Simulation summary

| Compound | Symmetry | System | Method | Remark | Result |
|---|---|---|---|---|---|
| Ba5V5O14 | P-3m1 | zirconium replacing vanadium (Zr(V)) (site 2 of 3), 1 of 5 replaced | HSE06 | doubtful | net spin moment of the cell 4 μB; largest spin moment on one atom 2.309 μB |
| Ba3Nb4O12 | Im-3m | calcium replacing barium (CaBa), 1 of 6 replaced | r²SCAN | - | lattice constant a 8.075 Å; mean distance from the doped site to its 12 nearest neighbours 2.790 Å; change in volume per atom -1.050 % |
| Ti2RhC | R-3m | B substituting for C, 1 in 7 | HSE06 | - | substitution energy 1.41 eV |
| LiYW2O8 | P2/c | neutral vacancy on the lithium sublattice (VLi), 48-atom supercell | PBEsol | - | net spin moment of the cell 0.999 μB; largest spin moment on one atom 0.143 μB |
| Si | P21/m | (010) surface, 5.8 Å film, hydrogen-capped | HSE06 | - | ionization potential 5.72 eV |
| (100)-oriented BiAs3Se6 surface | P21/m | 21.9-Å-thick slab | PBEsol | - | surface energy 0.28 J/m² |
| (100)-oriented CrAsTe surface | Pca21 | 9.4-Å-thick slab | PBEsol | - | surface energy 0.82 J/m² |
| MoVS4 | C2/m | - | rev-vdW-DF2 | - | energy of formation -1.02 eV per atom |
| La2Rh3ZnP4 | P-4m2 | neutral vacancy on the rhodium sublattice (VRh) (5-fold site), vs. pure elements, 30 atoms/cell | PET-OMat-S (machine-learned potential) | - | defect formation energy 2.03 eV |
| 1T-Ta2CS2 | P-3m1 | sheet, 1 layer | rVV10 | - | density of states within about 0.2 eV of the Fermi level 0.293 states/eV per atom |
| AgBF4 | Cmcm | O substituting for F (site 1 of 2), 1 in 24 | PBEsol+SOC | - | net spin moment of the cell 0.989 μB; largest spin moment on one atom 0.287 μB; largest orbital moment on one atom, in size 0.097 μB |
| ZrSnS4 | Imma | - | optB88-vdW | doubtful: the gap is so narrow that the bands may be crossed or inverted | theoretical smallest direct gap 0.139 eV |
| La3NTeSe | P21/m | - | PBEsol | - | elastic Debye temperature 228.4 K |
| ordered GeS0.125Se0.875 | Cm | bismuth replacing selenium (BiSe) (site 1 of 5), 1 of 14 replaced | SCAN+rVV10 | doubtful: it includes the strain energy of another functional's geometry | substitution energy 1.91 eV |
| AgIn4SbSe8 | R3m | - | r²SCAN | - | density of states within about 0.4 eV of the Fermi level 0.133 states/eV per atom |
| B1 NbC | - | iron replacing niobium (FeNb), 1 of 27 replaced | SevenNet-0 (machine-learned potential) | - | substitution energy 2.74 eV |
| VMo2 | Cmcm | neutral vacancy on the vanadium sublattice (v(V)), 36-atom supercell | BEEF-vdW | - | density of states within about 0.4 eV of the Fermi level 0.715 states/eV per atom |
| (110)-oriented TiMo2 surface | I4/mmm | 4.4-Å-thick slab | LDA | doubtful: it includes the strain energy of another functional's geometry | surface energy 2.97 J/m² |
| (100)-oriented Ta6CrRu surface | I4/mmm | 11.2-Å-thick slab | PBEsol | - | work function 4.65 eV |
| HfAuCu4 | F-43m | - | HISS | - | density of states within about 0.4 eV of the Fermi level 0.325 states/eV per atom |
| BaAgSbSe3 | P21/m | - | HSE06 | - | theoretical band gap 1.21 eV |
| (0001)-oriented CrCo3 surface | P63/mmc | 5.9-Å-thick slab | PBEsol | doubtful | density of states within about 0.2 eV of the Fermi level 0.839 states/eV per atom; spin polarisation near the Fermi level -65.97 %; largest spin moment on one atom 1.935 μB |
| Ta4Al2CN | P-3m1 | - | PBEsol | - | density of states within about 0.2 eV of the Fermi level 0.273 states/eV per atom; shear modulus (Hill average) 124.6 GPa; Young's modulus (Hill average) 313.1 GPa; elastic constant C11 353.8 GPa; elastic constant C12 142.7 GPa; elastic constant C13 144.3 GPa |
| YHf5In8 | P4/mbm | widely separated impurity pair | PET-OMat-S (machine-learned potential) | doubtful: the result may have an error that comes from the set-up or the analysis | interaction energy of the pair (negative for attraction) -0.078 eV |